First-principles data

Task: estimate the LAK on r²SCAN geometries result for a Ga atom (bonded to 5 O; 2.52 Å from the defect) at interstitial H (charge -1; as a hydroxyl; nearest metals Ga at 2.2 Å, Zn at 2.5 Å, Ga at 2.5 Å, Ga at 2.7 Å and Ga at 3.1 Å) in Ga-Zn-O in the amorphous phase (Ga:Zn at. ratio 5:1) (remark: such values missed their lab check; a learned potential made the glass; metals trap two of the electrons; includes a lasting rearrangement of the glass).
Answer: ⁷¹Ga quadrupole coupling constant (C_Q) -22.6 MHz

Task: estimate the r2SCAN meta-GGA result for a Ga atom (with a share of the trapped electrons; neighbours O at 1.84, 1.98 and 1.98 Å; nearest metal Ga at 2.48 Å; 1.42 Å from the defect) at an O vacancy with one H 2.1 Å away (charge -1; as H on metal; the missing O was bonded to 2 Ga and 1 Zn; the metals nearest to the vacant site are Ga at 1.4 Å, Ga at 1.4 Å, Zn at 2.1 Å, In at 3.1 Å and Zn at 3.1 Å) in amorphous mixed oxide of indium, gallium and zinc in the atomic proportions 1:1:2 (remark: such values missed their lab check; a learned potential made the glass; metals trap two of the electrons, and in HSE06 such forms are almost never as stable as charge +1).
Answer: ⁷¹Ga quadrupole coupling constant (C_Q) -32.5 MHz and EFG tensor asymmetry 0.81